Simulation summary

tetragonal IrCoGe<sub>2</sub> (iridium cobalt germanide) [P4/mmm, #123] / vdW-DF2 / density of states within about 0.2 eV of the Fermi level 0.742 states/eV per atom / mean Fermi velocity 4.154 10⁵ m/s / spin polarisation near the Fermi level -11.02 % / largest spin moment on one atom 0.376 μB
tetragonal Mo-Pt-Cu compound MoPt<sub>5</sub>Cu<sub>4</sub> [P4/mmm, #123] / HSEsol / density of states within about 0.2 eV of the Fermi level 0.451 states/eV per atom
orthorhombic Al<sub>2</sub>B<sub>3</sub>As<sub>3</sub>Sb<sub>2</sub>(0 1 0) surface [Imm2, #44], t<sub>film</sub> = 5.6 Å / HLE17 (remark: doubtful: the cells may differ in a second way, such as a distortion that only some of them made, so their differences needn't come from the stated change) / density of states within about 0.2 eV of the Fermi level 0.340 states/eV per atom
monoclinic Hf<sub>3</sub>Se<sub>4</sub> (hafnium selenide) [C2/m, #12] / r2SCAN+SOC / density of states within about 0.2 eV of the Fermi level 0.457 states/eV per atom
TaPd2Cu [I4/mmm] / DFT (PBEsol) / density of states within about 0.2 eV of the Fermi level 0.504 states/eV per atom / mean Fermi velocity 2.810 10⁵ m/s / shear modulus (Hill average) 80.90 GPa / Young's modulus (Hill average) 216.8 GPa / elastic constant C11 274.9 GPa / elastic constant C12 218.0 GPa
tetragonal SrCuZnGe<sub>2</sub> (strontium copper zinc germanide) [P4/nmm, #129] / DFT-LDA (remark: doubtful) / density of states within about 0.2 eV of the Fermi level 0.299 states/eV per atom
hexagonal MnGe (manganese germanide) [P6/mmm, #191], (10-10) surface plane, t<sub>film</sub> = 11.6 Å / DFT (r2SCAN) / density of states within about 0.2 eV of the Fermi level 0.441 states/eV per atom / spin polarisation near the Fermi level -5.71 % / largest spin moment on one atom 3.150 μB
monoclinic Y-Cu-Ga compound Y<sub>2</sub>Cu<sub>2</sub>Ga(0 1 0) surface [C2/c, #15], t<sub>film</sub> = 8.1 Å / DFT (r2SCAN) / density of states within about 0.2 eV of the Fermi level 0.778 states/eV per atom
tetragonal W<sub>2</sub>MoGe<sub>2</sub>Si<sub>4</sub> [I4mm, #107] / DFT (r2SCAN) / density of states within about 0.2 eV of the Fermi level 0.087 states/eV per atom
monoclinic AlB<sub>7</sub>N<sub>4</sub>P<sub>4</sub> [Cm, #8], ultrathin sheet, layer count 2 / r2SCAN+D3(BJ) / density of states within about 0.2 eV of the Fermi level 0.049 states/eV per atom
hexagonal Zr<sub>4</sub>AuGaN<sub>2</sub> (zirconium gold gallium nitride) [P-6m2, #187], (11-20) surface plane, t<sub>film</sub> = 8.1 Å / BEEF-vdW / density of states within about 0.2 eV of the Fermi level 0.641 states/eV per atom
orthorhombic Ag-Cu compound AgCu<sub>6</sub> [Immm, #71] / DFT (r2SCAN) / density of states within about 0.2 eV of the Fermi level 0.267 states/eV per atom
Rh, (001) surface slab, around 9 angstroms thick, outermost rhodium swapped out for nickel / DFT (PBEsol) / density of states within about 0.2 eV of the Fermi level 1.528 states/eV per atom / spin polarisation near the Fermi level -24.45 % / largest spin moment on one atom 0.736 μB
tetragonal Ta-Pd compound TaPd(1 1 0) surface [P4/mmm, #123], t<sub>film</sub> = 3.9 Å / HISS / density of states within about 0.2 eV of the Fermi level 0.631 states/eV per atom
WSi2C3 [I-4m2] / DFT-LDA / density of states within about 0.2 eV of the Fermi level 0.538 states/eV per atom
CrB-type LaGa(1 0 0) surface, t<sub>film</sub> = 8.9 Å / MS-PBEl / density of states within about 0.2 eV of the Fermi level 0.918 states/eV per atom
Sc5NiAg4, (110) film, about 9 Å thick (on the ordered crystal's own axes), with Cu for the outermost Ag / DFT (PBEsol) / density of states within about 0.2 eV of the Fermi level 0.976 states/eV per atom
cubic Co<sub>3</sub>Si (cobalt silicide) [Pm-3m, #221] / DFT (r2SCAN) / density of states within about 0.2 eV of the Fermi level 0.796 states/eV per atom / mean Fermi velocity 3.421 10⁵ m/s / spin polarisation near the Fermi level -44.31 % / largest spin moment on one atom 1.580 μB
tetragonal Ru-Rh-Pd compound RuRh<sub>2</sub>Pd(1 1 0) surface [P4/mmm, #123], t<sub>film</sub> = 3.8 Å / mTASK / density of states within about 0.2 eV of the Fermi level 1.813 states/eV per atom
rhombohedral Nb<sub>2</sub>CSe<sub>2</sub> [R-3m, #166] / DFT-LDA / density of states within about 0.2 eV of the Fermi level 0.228 states/eV per atom
trigonal Sr-La compound SrLa<sub>2</sub>(10-11) surface [P-3m1, #164], t<sub>film</sub> = 15.5 Å / r2SCAN+D4 / density of states within about 0.2 eV of the Fermi level 1.542 states/eV per atom
triclinic PdAg<sub>2</sub>GaF<sub>6</sub> (palladium silver gallium fluoride) [P-1, #2], (1 1 0) surface plane, t<sub>film</sub> = 12.9 Å / DFT-LDA (remark: doubtful: the cells may differ in a second way, such as a distortion that only some of them made, so their differences needn't come from the stated change) / density of states within about 0.2 eV of the Fermi level 0.389 states/eV per atom
monoclinic Co-Ni-Al compound CoNi<sub>2</sub>Al<sub>4</sub>(1 0 0) surface [C2/m, #12], t<sub>film</sub> = 8.8 Å / DFT (r2SCAN) / density of states within about 0.2 eV of the Fermi level 0.365 states/eV per atom
Heusler YCu<sub>2</sub>In(1 1 0) surface [Fm-3m, #225], t<sub>film</sub> = 9.2 Å / DFT (r2SCAN) (remark: doubtful: the cells may differ in a second way, such as a distortion that only some of them made, so their differences needn't come from the stated change) / density of states within about 0.2 eV of the Fermi level 0.535 states/eV per atom